- C10H4Cl5NO2S in P-1, -3% uniaxial strain along [001], other dimensions held: HSE06+D3(BJ) lowest optical phonon at the zone centre (negative if imaginary) 32.40 cm⁻¹
- AlPu3 in P4mm, no. 99: GAM net moment 0.0 μB per atom
- InV3 in Cmcm, no. 63: PBEsol lowest optical phonon at the zone centre (negative if imaginary) 81.33 cm⁻¹
- PbZnCu2S2Se2 in Fmm2, no. 42: PBEsol density of states within about 0.2 eV of the Fermi level 0.310 states/eV per atom, shear modulus (Hill average) 21.80 GPa, Young's modulus (Hill average) 59.02 GPa, Poisson's ratio (Hill average) 0.354, longitudinal speed of sound in a polycrystal 4.026 km/s, transverse speed of sound in a polycrystal 1.916 km/s
- Pt6Ba2Si in C2/m, no. 12: PET-OMat-S (machine-learned potential) lowest optical phonon at the zone centre (negative if imaginary) 50.92 cm⁻¹
- NiFe2B in I-4, no. 82, +1% strain applied along the [001] axis: r²SCAN+rVV10 theoretical band gap 0.0 eV
- InZnCe in P63/mmc, no. 194, (11-20) in-plane biaxial strain of +2.25%, no out-of-plane cell relaxation: HSEsol (remark: doubtful: the cells may be in different spin or electronic states, so their differences needn't come from the stated change) density of states within about 0.2 eV of the Fermi level 0.452 states/eV per atom, spin polarisation near the Fermi level -2.47 %, largest spin moment on one atom 1.181 μB
- In2Ga3Al3As8 in P3m1, P3m1 order with 30% unlike pairs: PET-MAD-S 1.6+D3(BJ) (machine-learned potential) volume 24 Å³ per atom